Calculated properties

NbTiN2 in P3m1 by PET-MAD-S 1.6 (machine-learned potential) => average volume per atom 12.5 Å³ per atom